Within HSE06, Sc2CoSi2(010) surface (C2/m, monoclinic) (d_slab = 3.9 Å) is found to have a workfunction of 3.86 eV.